Calculated properties

compound & space group & method & result \\
\hline
Ca$_2$OClF & #12 & r2SCAN & hole effective mass along b 5.7 m_e; effective mass of holes at 6° to the a-axis 22 m_e \\
perovskite-type cadmium metagermanate & - & r2SCAN & m$_h$* along c 1.4 m_e; hole mass along the a-axis 1.8 m_e; hole effective mass along b 3.3 m_e \\
Ag$_4$Cl$_3$F & #59 & r2SCAN & hole mass along the a-axis 0.51 m_e; m$_h$* along c 3.1 m_e; hole effective mass along b 9.6 m_e \\
Mg$_2$ZrS$_4$ & #63 & r2SCAN & m$_h$* along c 0.42 m_e; hole effective mass along b 1.6 m_e; hole mass along the a-axis 2.5 m_e \\
Cs$_2$H$_2$P$_2$O$_7$ & #15 & r2SCAN & effective hole mass m$_h$ parallel to [10$\bar{1}$] 5.1 m_e; hole effective mass along b 36 m_e \\
Ti(TeO$_3$)$_2$ & #14 & r2SCAN & hole band mass in a direction inclined at 21° to [001] 2.2 m_e; hole effective mass along b 2.4 m_e; hole effective mass m$_h$* at 21° from the (100) normal 3.7 m_e \\
RaZn$_2$Si$_2$O$_7$ & #63 & r2SCAN & m$_h$* along c 1.4 m_e; hole effective mass along b 4.5 m_e; hole mass along the a-axis 4.8 m_e \\
C$_6$H$_{14}$Cl$_2$CuN$_6$O$_4$ & #14 & r²SCAN+rVV10 & hole effective mass m$_h$* normal to the (001) plane 8.1 m_e; hole effective mass along b 16 m_e; hole mass along the a-axis 21 m_e \\
Sr$_{10}$Mg$_5$W$_2$Mo$_3$O$_{30}$ & #12 & r2SCAN & hole effective mass along b 1.4 m_e; hole mass along the a-axis 3.3 m_e; hole effective mass m$_h$* normal to the (001) plane 4.2 m_e \\
Cs3Ho2YS6 & C2/m & r²SCAN+rVV10 & hole effective mass along b 0.71 m_e; hole mass along the a-axis 0.71 m_e; hole effective mass m$_h$* normal to the (001) plane 4.8 m_e \\
ordered Ge$_{0.4375}$Si$_{0.5625}$ & #1 & r2SCAN & effective mass of holes at 14° to the a-axis 0.22 m_e; hole effective mass at 15° from the normal to the ab plane 0.31 m_e; effective mass of holes at 6° to the ac-plane normal 0.39 m_e \\
CsBa$_2$Fe$_2$F$_{11}$ & #139 & r²SCAN+U & effective mass of holes in the a–b plane 6.8 m_e \\